First-principles data

formula; symmetry; method; result
monoclinic NpSc2K2S6; #12; r2SCAN+rVV10; "absolute value of the nuclear quadrupole coupling constant of scandium 2.37 MHz; highest ν_NQR(Sc) 0.501 MHz"
monoclinic HfSc2Rb2S6; #12; r2SCAN+rVV10; "absolute value of the nuclear quadrupole coupling constant of scandium 0.894 MHz; highest ν_NQR(Sc) 0.186 MHz; electric field gradient V_zz at Hf 1.29 ×10²¹ V/m²; EFG asymmetry parameter η at the Hf site 0.78; absolute value of the nuclear quadrupole coupling constant of hafnium 105 MHz; highest ν_NQR(Hf) 21.1 MHz"
orthorhombic Cu2BS3; #36; r2SCAN; "absolute value of the nuclear quadrupole coupling constant of boron 0.606 MHz; highest ν_NQR(B) 0.320 MHz"
tetragonal Al2Ga2In; #127; r2SCAN; "absolute value of the nuclear quadrupole coupling constant of gallium 20.7 MHz; highest ν_NQR(Ga) 10.4 MHz; electric field gradient V_zz at Al 0.57 ×10²¹ V/m²; EFG asymmetry parameter η at the Al site 0.20; absolute value of the nuclear quadrupole coupling constant of aluminum 2.03 MHz; highest ν_NQR(Al) 0.605 MHz"
rhombohedral LuSr2SbO6; #148; r2SCAN; "absolute value of the nuclear quadrupole coupling constant of lutetium 457 MHz; highest ν_NQR(Lu) 97.9 MHz; electric field gradient V_zz at Sb 0.51 ×10²¹ V/m²; EFG asymmetry parameter η at the Sb site 0.00; absolute value of the nuclear quadrupole coupling constant of antimony 6.70 MHz; highest ν_NQR(Sb) 2.01 MHz"
triclinic C14H20CoN18S2; #2; r2SCAN+rVV10; "absolute value of the nuclear quadrupole coupling constant of sulfur 34.3 MHz; highest ν_NQR(S) 17.2 MHz"
CuZnI3; P-1; r2SCAN+rVV10; "absolute value of the nuclear quadrupole coupling constant of zinc 11.2 MHz; highest ν_NQR(Zn) 3.35 MHz"
tetragonal InZn3Au4Ca2; #115; r2SCAN; "absolute value of the nuclear quadrupole coupling constant of indium 137 MHz; highest ν_NQR(In) 22.8 MHz"
monoclinic GaMg3Ca; #11; r2SCAN; "absolute value of the nuclear quadrupole coupling constant of gallium 10.3 MHz; highest ν_NQR(Ga) 5.23 MHz"
orthorhombic In2CoIO8; #65; r2SCAN; "absolute value of the nuclear quadrupole coupling constant of indium 151 MHz; highest ν_NQR(In) 24.8 MHz; electric field gradient V_zz at I 5.82 ×10²¹ V/m²; EFG asymmetry parameter η at the I site 0.08; absolute value of the nuclear quadrupole coupling constant of iodine 96.9 MHz; highest ν_NQR(I) 29.0 MHz"
HfZrBi4; P2/m; r2SCAN+rVV10; "absolute value of the nuclear quadrupole coupling constant of zirconium 8.44 MHz; highest ν_NQR(Zr) 2.53 MHz"
monoclinic RbSbBr6; #15; r2SCAN+rVV10; "absolute value of the nuclear quadrupole coupling constant of antimony 24.8 MHz; highest ν_NQR(Sb) 7.27 MHz"